Relaxed structures from a DFT study of C on Ga's site at the Ga core of the Lomer edge dislocation in GaAs (F-43m)

They can include metastable forms and reference structures, such as a clean host or a free molecule. Learned potentials proposed many of the starting structures, and made any amorphous part.

The defect in the dipole's cell (As280CGa279, net moment 1 μB), relaxed in r2SCAN:
560
Lattice="19.9079 -20.1493 -2.0116 19.9108 20.1493 1.9971 0 0 16.0337" pbc="T T T"
As 14.461 -5.163 -0.051
Ga 11.806 -1.172 -0.082
Ga 19.95 -18.001 -0.008
As 22.043 -16.561 -0.009
As 18.08 -16.501 -0.006
Ga 24.436 -12.289 -0.012
Ga 20.445 -12.244 -0.006
Ga 16.546 -12.145 -0.005
Ga 12.631 -11.984 -0.002
As 26.511 -10.889 -0.011
As 18.53 -10.751 -0.003
As 22.459 -10.812 -0.009
As 10.614 -10.679 0.001
As 14.638 -10.681 -0.002
Ga 12.608 -6.677 -0.01
Ga 8.65 -6.649 -0.019
Ga 16.467 -6.524 -0.03
Ga 20.372 -6.479 -0.007
Ga 24.385 -6.467 -0.01
Ga 28.479 -6.385 -0.011
Ga 32.577 -6.386 -0.012
As 10.646 -5.336 -0.018
As 6.75 -5.195 -0.022
As 18.354 -5.039 -0.003
As 22.318 -5.027 -0.009
As 26.362 -4.977 -0.009
As 34.692 -4.978 -0.014
As 30.528 -4.867 -0.011
Ga 9.381 -1.226 -0.008
Ga 5.555 -0.813 -0.001
Ga 15.684 -0.825 0.001
Ga 1.544 -0.738 -0.001
Ga 19.693 -0.741 -0.007
Ga 23.73 -0.697 -0.008
Ga 37.325 -0.696 -0.015
Ga 27.804 -0.624 -0.011
Ga 33.247 -0.623 -0.012
As 12.437 -2.485 1.94
As 19.555 -19.402 1.996
Ga 18.298 -15.089 1.998
Ga 22.256 -15.137 1.997
As 20.33 -13.661 2
As 24.346 -13.739 1.994
As 16.476 -13.518 2
Ga 22.46 -9.366 1.996
Ga 26.503 -9.398 1.993
Ga 10.615 -9.325 1.998
Ga 14.627 -9.329 1.998
Ga 18.515 -9.34 1.991
As 8.618 -7.991 1.992
As 12.625 -8.008 1.999
As 16.557 -7.901 1.983
As 20.47 -7.9 1.997
As 24.467 -7.928 1.994
As 28.51 -7.884 1.993
Ga 10.627 -4.013 1.996
Ga 6.846 -3.852 1.997
Ga 14.375 -3.848 1.99
Ga 18.167 -3.623 1.999
Ga 22.136 -3.595 1.995
Ga 26.229 -3.519 1.995
Ga 34.826 -3.519 1.99
Ga 30.528 -3.368 1.992
As 8.798 -2.504 1.995
As 5.12 -2.209 2.001
As 16.112 -2.216 2.001
As 20.051 -2.146 1.997
As 24.061 -2.118 1.996
As 36.993 -2.117 1.988
As 28.222 -2.019 1.993
As 32.831 -2.019 1.991
Ga 8.182 1.914 2.004
Ga 13.031 1.916 2.01
Ga 4.053 2.103 2.004
Ga 17.175 2.096 1.997
Ga 21.191 2.147 1.997
Ga 25.116 2.21 1.996
Ga 35.935 2.21 1.991
Ga 28.791 2.675 1.995
Ga 32.26 2.675 1.992
As 10.612 3.108 2.003
As 6.242 3.469 2.002
As 14.981 3.456 1.998
As 19.093 3.581 1.997
As 23.06 3.648 1.997
As 26.768 3.93 1.996
As 34.283 3.93 1.993
As 30.525 4.273 1.995
Ga 8.601 7.721 2.001
Ga 12.633 7.717 1.999
Ga 16.694 7.839 1.987
Ga 20.693 7.899 1.994
Ga 24.594 8.005 1.997
Ga 28.509 8.165 1.996
As 10.617 9.239 1.999
As 14.63 9.255 1.997
As 18.673 9.322 1.991
As 22.607 9.394 1.995
As 26.504 9.47 1.999
Ga 24.661 13.602 1.985
Ga 16.761 13.68 1.997
Ga 20.774 13.67 1.996
As 18.827 15.122 1.996
As 22.793 15.114 1.993
Ga 19.95 -18.002 4
As 22.044 -16.563 3.999
As 18.08 -16.502 4.001
Ga 24.434 -12.288 4
Ga 20.435 -12.231 4.002
Ga 16.544 -12.138 4.003
Ga 12.629 -11.975 4.004
As 26.509 -10.888 3.998
As 22.456 -10.81 4.001
As 10.615 -10.663 4.005
As 14.637 -10.672 4.004
As 18.518 -10.732 4.002
Ga 8.64 -6.659 4.005
Ga 12.599 -6.668 4.004
Ga 16.488 -6.55 4.003
Ga 20.373 -6.474 4
Ga 24.386 -6.467 3.999
Ga 28.479 -6.385 3.997
Ga 32.576 -6.387 3.996
As 10.624 -5.342 4.005
As 6.732 -5.212 4.005
As 14.492 -5.204 4.004
As 18.355 -5.037 4.001
As 22.321 -5.027 4
As 26.363 -4.977 3.999
As 34.69 -4.978 3.994
As 30.527 -4.866 3.997
Ga 9.398 -1.231 4.004
Ga 11.832 -1.229 4.005
Ga 5.549 -0.819 4.006
Ga 15.683 -0.82 4.002
Ga 1.538 -0.741 4.007
Ga 19.696 -0.741 4.001
Ga 23.732 -0.699 4.001
Ga 37.321 -0.698 3.993
Ga 27.807 -0.626 3.998
Ga 33.245 -0.625 3.996
As 7.749 0.531 4.006
As 13.482 0.528 4.004
As 3.677 0.699 4.008
As 17.555 0.695 4.001
As 21.587 0.746 4.001
As 25.616 0.827 3.999
As 35.437 0.827 3.995
As 29.281 1.336 3.999
As 31.77 1.337 3.996
Ga 10.614 4.64 4.005
Ga 6.404 4.913 4.006
Ga 14.823 4.907 4.003
Ga 18.882 5.003 4.003
Ga 22.843 5.061 4.002
Ga 26.678 5.302 4.001
Ga 34.372 5.302 3.997
Ga 30.526 5.572 3.999
As 8.581 6.214 4.005
As 12.648 6.211 4.004
As 16.79 6.399 4.003
As 20.807 6.481 4.002
As 24.665 6.633 4.004
As 28.516 6.835 4.002
As 32.535 6.836 4
Ga 10.619 10.746 4.004
Ga 14.642 10.746 4.004
Ga 18.675 10.768 4.001
Ga 22.616 10.795 3.996
Ga 26.526 10.831 3.994
As 16.676 12.217 4.002
As 20.666 12.241 4
As 24.573 12.229 3.992
As 12.636 12.263 4.004
Ga 22.98 16.525 4
Ga 19.011 16.554 4.001
As 21.095 18.004 4
As 19.559 -19.402 6.005
Ga 18.3 -15.09 6.005
Ga 22.26 -15.14 6.003
As 20.333 -13.663 6.003
As 24.351 -13.744 6.005
As 16.477 -13.519 6.005
Ga 22.459 -9.364 6.004
Ga 26.503 -9.397 6.002
Ga 10.616 -9.325 6.013
Ga 14.627 -9.328 6.009
Ga 18.515 -9.339 6.013
As 8.619 -7.99 6.019
As 12.625 -8.008 6.01
As 16.557 -7.9 6.023
As 20.469 -7.898 6.004
As 24.466 -7.928 6.003
As 28.509 -7.882 6.001
Ga 10.627 -4.014 6.014
Ga 6.846 -3.853 6.013
Ga 14.375 -3.849 6.019
Ga 18.167 -3.623 6.004
Ga 22.136 -3.596 6.004
Ga 26.229 -3.519 6.003
Ga 34.826 -3.519 5.999
Ga 30.528 -3.368 6.001
As 8.797 -2.505 6.013
As 5.12 -2.209 6.012
As 16.112 -2.216 6.003
As 20.051 -2.146 6.005
As 24.061 -2.118 6.005
As 36.993 -2.118 5.998
As 28.222 -2.019 6.002
As 32.831 -2.019 6.001
Ga 8.182 1.914 6.007
Ga 13.031 1.916 5.997
Ga 4.054 2.102 6.011
Ga 17.174 2.096 6.005
Ga 21.19 2.145 6.006
Ga 25.116 2.208 6.004
Ga 35.935 2.209 5.999
Ga 28.791 2.673 6.003
Ga 32.26 2.674 6
As 10.612 3.108 6.006
As 6.242 3.468 6.009
As 14.981 3.456 6.008
As 19.092 3.58 6.008
As 23.059 3.646 6.005
As 26.767 3.928 6.003
As 34.283 3.928 6
As 30.525 4.272 6.002
Ga 8.601 7.721 6.008
Ga 12.633 7.717 6.009
Ga 16.696 7.84 6.019
Ga 20.698 7.904 6.007
Ga 24.602 8.017 6.005
Ga 28.512 8.174 6.003
As 10.617 9.239 6.01
As 14.631 9.255 6.01
As 18.675 9.324 6.012
As 22.613 9.403 6.005
As 26.512 9.487 6.004
Ga 24.648 13.592 6.003
Ga 16.759 13.679 6.007
Ga 20.768 13.669 6.004
As 18.822 15.121 6.005
As 22.785 15.111 6.003
As 12.437 -2.485 6.07
Ga 19.959 -18 8.008
As 22.054 -16.565 8.009
As 18.086 -16.503 8.01
Ga 24.435 -12.286 8.006
Ga 20.444 -12.242 8.007
Ga 16.546 -12.144 8.009
Ga 12.631 -11.984 8.01
As 26.511 -10.888 8.006
As 18.529 -10.75 8.006
As 22.458 -10.81 8.007
As 10.614 -10.678 8.009
As 14.637 -10.681 8.008
Ga 12.608 -6.676 8.019
Ga 8.65 -6.649 8.031
Ga 16.467 -6.524 8.036
Ga 20.371 -6.478 8.008
Ga 24.385 -6.467 8.008
Ga 28.479 -6.384 8.006
Ga 32.576 -6.385 8.005
As 10.645 -5.335 8.028
As 6.75 -5.195 8.033
As 18.354 -5.038 8.007
As 22.318 -5.027 8.009
As 26.362 -4.976 8.008
As 34.692 -4.977 8.004
As 30.527 -4.866 8.006
Ga 9.379 -1.226 8.017
Ga 5.555 -0.813 8.014
Ga 15.684 -0.827 8.005
Ga 1.544 -0.738 8.016
Ga 19.692 -0.742 8.009
Ga 23.729 -0.698 8.009
Ga 37.325 -0.697 8.002
Ga 27.804 -0.625 8.007
Ga 33.247 -0.625 8.005
As 7.747 0.545 8.021
As 13.49 0.538 8.005
As 3.681 0.701 8.018
As 17.55 0.695 8.012
As 21.583 0.746 8.011
As 25.613 0.828 8.008
As 35.44 0.828 8.004
As 29.281 1.336 8.007
As 31.77 1.336 8.004
Ga 10.616 4.646 8
Ga 6.41 4.904 8.018
Ga 14.792 4.857 8.039
Ga 18.872 4.999 8.015
Ga 22.838 5.059 8.008
Ga 26.676 5.301 8.006
Ga 34.373 5.302 8.003
Ga 30.525 5.572 8.004
As 8.581 6.214 8.013
As 12.646 6.208 8.015
As 16.766 6.371 8.029
As 20.799 6.477 8.01
As 24.662 6.631 8.005
As 28.515 6.834 8.004
As 32.535 6.835 8.002
Ga 10.618 10.748 8.012
Ga 14.64 10.748 8.014
Ga 18.681 10.778 8.012
Ga 22.618 10.797 8.012
Ga 26.526 10.832 8.012
As 16.676 12.218 8.012
As 20.67 12.247 8.011
As 24.574 12.231 8.014
As 12.635 12.265 8.013
Ga 22.98 16.525 8.008
Ga 19.011 16.554 8.01
As 21.095 18.004 8.01
As 14.461 -5.163 8.06
Ga 11.804 -1.171 8.091
As 19.589 -19.404 10.012
Ga 18.301 -15.09 10.013
Ga 22.26 -15.138 10.011
As 20.334 -13.664 10.012
As 24.349 -13.739 10.01
As 16.477 -13.52 10.013
Ga 18.533 -9.36 10.01
Ga 22.463 -9.366 10.012
Ga 26.505 -9.398 10.01
Ga 10.614 -9.345 10.015
Ga 14.63 -9.344 10.016
As 8.608 -8.025 10.011
As 12.624 -8.031 10.012
As 16.575 -7.934 10.011
As 20.473 -7.901 10.012
As 24.469 -7.929 10.011
As 28.51 -7.882 10.01
Ga 10.63 -4.034 10.05
Ga 6.874 -3.839 10.05
Ga 18.169 -3.636 10.01
Ga 22.132 -3.596 10.013
Ga 26.227 -3.518 10.012
Ga 34.831 -3.518 10.008
Ga 30.529 -3.366 10.01
As 5.149 -2.199 10.027
As 16.115 -2.22 10.01
As 20.042 -2.146 10.015
As 24.055 -2.117 10.014
As 37.003 -2.116 10.007
As 28.219 -2.018 10.011
As 32.836 -2.018 10.01
Ga 12.932 1.817 10.037
Ga 8.219 1.92 10.026
Ga 4.071 2.104 10.021
Ga 17.147 2.087 10.019
Ga 21.177 2.146 10.014
Ga 25.109 2.21 10.011
Ga 35.939 2.211 10.007
Ga 28.789 2.674 10.011
Ga 32.259 2.674 10.008
As 10.599 3.118 10.008
As 6.259 3.458 10.027
As 19.072 3.572 10.019
As 23.05 3.645 10.012
As 26.764 3.928 10.011
As 34.284 3.929 10.007
As 30.524 4.272 10.009
Ga 8.602 7.721 10.016
Ga 12.628 7.718 10.018
Ga 16.698 7.848 10.018
Ga 20.693 7.901 10.013
Ga 24.594 8.006 10.01
Ga 28.509 8.165 10.009
As 10.616 9.242 10.017
As 14.629 9.256 10.017
As 18.676 9.328 10.015
As 22.608 9.395 10.012
As 26.504 9.47 10.006
Ga 24.662 13.603 10.021
Ga 16.761 13.682 10.016
Ga 20.775 13.673 10.015
As 18.828 15.123 10.016
As 22.795 15.115 10.015
Ga 14.355 -3.812 10.104
As 8.847 -2.478 10.052
As 14.917 3.381 10.062
As 12.378 -2.394 10.274
Ga 19.959 -18 12.016
As 22.055 -16.566 12.013
As 18.086 -16.503 12.017
Ga 24.435 -12.286 12.015
Ga 20.444 -12.243 12.017
Ga 16.549 -12.147 12.019
Ga 12.631 -11.987 12.021
As 26.511 -10.888 12.014
As 22.458 -10.81 12.017
As 10.614 -10.681 12.022
As 14.639 -10.686 12.02
As 18.53 -10.75 12.018
Ga 8.622 -6.704 12.022
Ga 12.597 -6.705 12.021
Ga 16.519 -6.581 12.02
Ga 20.378 -6.48 12.018
Ga 24.389 -6.468 12.016
Ga 28.48 -6.384 12.015
Ga 32.576 -6.385 12.013
As 10.61 -5.399 12.021
As 14.507 -5.26 12.022
As 6.737 -5.23 12.022
As 18.361 -5.041 12.019
As 22.323 -5.028 12.017
As 26.363 -4.976 12.016
As 34.692 -4.977 12.012
As 30.528 -4.866 12.014
C 11.914 -1.397 12.022
Ga 9.737 -1.29 12.022
Ga 15.615 -0.876 12.019
Ga 5.668 -0.818 12.023
Ga 1.587 -0.737 12.024
Ga 19.655 -0.747 12.018
Ga 23.715 -0.698 12.017
Ga 37.341 -0.696 12.01
Ga 27.798 -0.624 12.014
Ga 33.253 -0.623 12.013
As 13.191 0.215 12.02
As 7.986 0.486 12.023
As 3.762 0.691 12.024
As 17.474 0.678 12.018
As 21.553 0.743 12.018
As 25.601 0.828 12.016
As 35.452 0.828 12.011
As 29.279 1.336 12.015
As 31.77 1.336 12.012
Ga 10.612 4.642 12.021
Ga 6.406 4.913 12.022
Ga 14.807 4.888 12.02
Ga 18.873 5.001 12.019
Ga 22.837 5.059 12.016
Ga 26.675 5.3 12.015
Ga 34.373 5.3 12.012
Ga 30.525 5.57 12.013
As 8.581 6.215 12.021
As 12.644 6.21 12.021
As 16.777 6.388 12.02
As 20.799 6.477 12.017
As 24.661 6.63 12.015
As 28.514 6.832 12.014
As 32.535 6.832 12.012
Ga 10.618 10.749 12.021
Ga 14.639 10.749 12.021
Ga 18.678 10.777 12.019
Ga 22.61 10.789 12.016
Ga 26.512 10.81 12.012
As 16.675 12.218 12.02
As 20.668 12.245 12.018
As 24.567 12.218 12.015
As 12.635 12.266 12.021
Ga 22.998 16.529 12.02
Ga 19.022 16.556 12.02
As 21.113 18.008 12.02
As 12.378 -2.396 13.771
Ga 14.356 -3.812 13.94
As 19.559 -19.401 14.02
Ga 18.301 -15.091 14.022
Ga 22.261 -15.141 14.018
As 20.335 -13.665 14.021
As 24.352 -13.744 14.016
As 16.478 -13.521 14.024
Ga 18.533 -9.36 14.027
Ga 22.463 -9.366 14.021
Ga 26.505 -9.398 14.018
Ga 10.614 -9.345 14.028
Ga 14.631 -9.344 14.024
As 8.608 -8.024 14.033
As 12.625 -8.031 14.03
As 16.575 -7.934 14.029
As 20.473 -7.902 14.023
As 24.469 -7.929 14.02
As 28.51 -7.882 14.019
Ga 10.629 -4.035 13.993
Ga 6.873 -3.839 13.995
Ga 18.169 -3.636 14.027
Ga 22.132 -3.596 14.02
Ga 26.227 -3.518 14.02
Ga 34.831 -3.518 14.016
Ga 30.529 -3.366 14.018
As 8.847 -2.478 13.991
As 5.148 -2.199 14.02
As 16.115 -2.219 14.029
As 20.042 -2.146 14.021
As 24.055 -2.117 14.021
As 37.002 -2.116 14.014
As 28.219 -2.017 14.018
As 32.836 -2.017 14.017
Ga 12.934 1.817 14.003
Ga 8.22 1.92 14.019
Ga 4.071 2.104 14.027
Ga 17.146 2.087 14.016
Ga 21.177 2.146 14.021
Ga 25.109 2.21 14.02
Ga 35.939 2.211 14.016
Ga 28.789 2.674 14.02
Ga 32.259 2.674 14.016
As 10.6 3.118 14.035
As 14.918 3.382 13.978
As 6.26 3.458 14.017
As 19.072 3.571 14.018
As 23.049 3.645 14.02
As 26.764 3.928 14.019
As 34.284 3.928 14.016
As 30.524 4.272 14.018
Ga 8.602 7.721 14.027
Ga 12.628 7.718 14.024
Ga 16.698 7.848 14.022
Ga 20.693 7.901 14.021
Ga 24.594 8.005 14.02
Ga 28.508 8.163 14.019
As 10.616 9.242 14.025
As 14.629 9.255 14.024
As 18.676 9.327 14.021
As 22.607 9.395 14.02
As 26.504 9.469 14.02
Ga 24.641 13.584 14.02
Ga 16.76 13.681 14.024
Ga 20.771 13.671 14.022
As 18.826 15.123 14.023
As 22.79 15.114 14.021
As 7.748 0.545 16.024
As 13.49 0.538 16.035
As 3.681 0.702 16.031
As 17.55 0.696 16.024
As 21.583 0.748 16.026
As 25.613 0.829 16.024
As 35.44 0.829 16.02
As 29.281 1.337 16.024
As 31.77 1.338 16.021
Ga 10.616 4.646 16.042
Ga 6.411 4.904 16.027
Ga 14.792 4.858 16.001
Ga 18.871 4.998 16.022
Ga 22.837 5.058 16.024
Ga 26.675 5.3 16.024
Ga 34.373 5.3 16.021
Ga 30.525 5.57 16.023
As 8.581 6.214 16.03
As 12.646 6.208 16.026
As 16.765 6.371 16.011
As 20.798 6.475 16.023
As 24.661 6.629 16.025
As 28.514 6.832 16.024
As 32.535 6.832 16.023
Ga 10.618 10.748 16.03
Ga 14.639 10.748 16.028
Ga 18.678 10.777 16.025
Ga 22.61 10.789 16.025
Ga 26.513 10.81 16.027
As 16.675 12.218 16.027
As 20.668 12.245 16.025
As 24.567 12.218 16.025
As 12.635 12.265 16.029
Ga 22.998 16.528 16.023
Ga 19.021 16.556 16.026
As 21.113 18.008 16.023
